HgSiSb2 (I-42d) was studied in HSE, where its calculated least direct gap equals 0.10 eV.